Crystal	System	Theory	Remark	Result
Al(N(CH3)2)2(iPr-amd) adsorbed on Al-terminated NiAl(100)	iPr-amd: N,N'-diisopropylacetamidinate	detailed balance with unit sticking on rev-vdW-DF2	this method missed its lab check on binding energies	common logarithm of the desorption rate coefficient k_des in s⁻¹ at 200 °C -8.0; common logarithm of the desorption rate coefficient k_des in s⁻¹ at 300 °C -2.4; common logarithm of the desorption rate coefficient k_des in s⁻¹ at 400 °C 1.4
cubic gallium monophosphide	tantalum on the gallium site (Ta(Ga)), charge +2, atom: Ga with 4 P at 2.35 to 2.43 Å, 3.9 Å from the defect	r2SCAN ΔSCF	such values missed their lab check, which had only other elements; one k-point can split like atoms by about 0.3 eV	change in gallium 2p binding energy from its perfect-crystal value 0.62 eV; Ga 2p BE shift due to initial-state effects, relative to the perfect lattice 0.66 eV; screening contribution to the Ga 2p binding-energy shift with respect to the pristine crystal -0.04 eV